First-principles data

* GaAl2P2As (I-4m2, #119): PBEsol+D3 directional harmonic mean hole mass ⟨1/m_h*⟩⁻¹ 0.260 m_0
* MgPt2In (I4/mmm, #139): SevenNet-l3i5 (machine-learned potential) lowest ω_opt(Γ) (< 0 if imaginary) 90.40 1/cm
* Mg2Si (Fm-3m, #225), biaxially strained by +2% in the (111) plane: HSE06 computed electronic band gap 0.47 eV [lab value: unstrained Mg2Si (cubic, Fm-3m): band gap = 0.77 eV]
* AgCuAl2Se4 (I-42m, #121): HSE06 computed electronic band gap 1.78 eV
* YBi2O4Br (P4/mmm, #123): PBEsol formation enthalpy -2.08 eV per atom
* ZrSe2I2 (C2/m, #12): r2SCAN+D3(BJ)-ATM V/N 33.1 Å³ per atom
* InAl5As3Sb3 (P3m1, #156): HISS computed E_g (direct) 1.450 eV
* In5Ga2P7 (I-4m2): r2SCAN lowest ω_opt(Γ) (< 0 if imaginary) 46.14 1/cm